Simulation summary

1. Y6BS5 (space group C2/m, no. 12), neutral native S interstitial (S_{i}), cell size N_atoms = 36: DFT-r2SCAN largest atomic shift in the host crystal 0.794 Å
2. orthorhombic distrontium silicide (space group Pnma, no. 62), neutral H interstitial defect (H_{i}), cell size N_atoms = 24: DFT-r2SCAN largest atomic shift in the host crystal 0.419 Å